First-principles data

compound, symmetry, system, theory, remark, E_f [eV]
Al3GaIn2Sb6, P1, "neutral indium vacancy defect (Vac_In), 36-atom cell, μi = μi(pure element)", DFT-r2SCAN, doubtful, 2.9
MnPdPt14, P4/mmm, "neutral platinum vacancy defect (Vac_Pt) (site 4 of 5), 32-atom cell, μi = μi(pure element)", DFT-r2SCAN, -, 1.1
Pd5Si2Y2, P4/mmm, "neutral silicon vacancy defect (Vac_Si), 36-atom cell, μi = μi(pure element)", DFT-HSE06, doubtful: it includes the strain energy of another functional's geometry, 2.4
FePd7, Fm-3m, "neutral iron on the palladium site (Fe_Pd) (next to 12 Pd), supercell size: 32 atoms, chemical potential limit: Fe-rich", DFT-PBEsol, -, -0.7
Ba3NiN2O, P4/mmm, "neutral O vacancy, 28-atom cell, from the pure elements", DFT-PBEsol, -, 5.3
BaCuGa4Pt2, R-3m, "neutral interstitial oxygen atom (O_i), 32-atom cell, μi = μi(pure element)", DFT-HSE06, doubtful: it includes the strain energy of another functional's geometry, -3.4
K2CuP, Cmcm, "neutral P-on-Cu antisite, 32-atom cell, from the pure elements", DFT-PBEsol, -, 0.4
Al3AsGaP3, Amm2, "neutral phosphorus on the gallium site (P_Ga), 32-atom cell, μi = μi(pure element)", DFT-r2SCAN, -, 2.9